First-principles data

Calculations on H solute atom at the [1-10]-axis Σ3 symmetric tilt CSL boundary on the (111) plane of bcc Ta (areal solute density 1/0.76 nm⁻²) with PBEsol (remark: the same calculation in r2SCAN missed its lab check) yield a minimum segregation energy over all sites, relative to an interstitial site in bulk Ta (negative if bound) of -0.11 eV.